{"formula": "theta-Al₂O₃", "case": "nearest-neighbor N_O–V_Al pair, charge +3, spin 1/2, on the Al site with 4 O at a mean 1.77 Å and the O site with 3 Al at a mean 1.83 Å, about Cs symmetry, nucleus: O with 4 Al at 1.82 to 2.03 Å, 3.23 Å from the atom with the most spin", "xc": "PBEsol on HSE06 geometries", "isotropic ¹⁷O hyperfine constant A_iso [MHz]": -2.76, "electron–nuclear dipolar coupling constant T for ¹⁷O (A∥ = A_iso + 2T) [MHz]": -1.13, "¹⁷O quadrupole coupling constant [MHz]": -0.88, "∫(ρ↑ − ρ↓) dV over the atom's Voronoi cell [electrons]": 0.005}
{"formula": "Ti_Al substitutional defect at the coincidence-site interface of Al₃Sc(111) and TiN(111), the latter N-terminated", "case": "areal solute density 1/0.87 nm⁻², commensurate 1:4 surface cells, θ = 0°, ε(TiN) = -3.4%, -3.4%", "xc": "DFT (PBEsol)", "remark": "the same calculation in r2SCAN missed its lab check; an idealized interface, with no sites tried inside the TiN; the conductor would break within itself first", "free-surface minus interface segregation energy per solute atom (Rice-Wang, negative = embrittling), with the solute on the TiN fracture surface [eV]": -2.64}
{"formula": "PF₃-precovered (1.7 nm⁻²), Si-terminated NiSi₂(111) with adsorbed SiH₃SiH₂", "case": "A = 1.15 nm²", "xc": "rev-vdW-DF2", "remark": "an adsorbed state may be short-lived", "net Bader charge of the adsorbate [e]": 0.04, "ΔΦ_ads [eV]": 0.07, "largest harmonic frequency of the adsorbed species [1/cm]": 2141}
{"formula": "HfO₂(-111) (monoclinic, hydroxylated, 2.3 terminal OH + 2.3 bridging OH + 2.3 H₂O per nm²)", "case": "Cl atom (bonded to Hf of the surface; accepting 3 H bonds from O) of reacted HCl (split into Cl (on Hf) and H (on O)), 0.76 nm⁻² coverage", "xc": "PBEsol ΔSCF on r2SCAN+rVV10 geometries", "remark": "its lab check passed, but had no case like this; other products may be lower", "EB(Cl 2p3/2) (adsorbate-free surface E_vac = 0, calibrated to one experimental line) [eV]": 203.43}